Calculations on the bound N–vacancy pair, with the vacancy on the Hf site, in hexagonal hafnium diboride in No. 191 (N next to 2 B) with r²SCAN (remark: not checked against measurements) yield an Eb of interstitial N to the vacancy (no ZPE, Eb > 0 for attraction) of 1.02 eV and a vacancy trapping energy of interstitial nitrogen with zero-point correction (positive when trapping is favorable) of 1.04 eV.
With PBEsol on rescaled r2SCAN geometries, we obtain for the bound N–vacancy pair, with the vacancy on the Ru site, in cubic RuTi in No. 221 (N next to 1 Ru and 4 Ti) (remark: not checked against measurements) an Eb of interstitial N to the vacancy (no ZPE, Eb > 0 for attraction) of 1.70 eV and a zero-point-corrected vacancy binding energy E_bind of interstitial N (ZPE from r2SCAN, positive when binding is favorable) of 1.69 eV.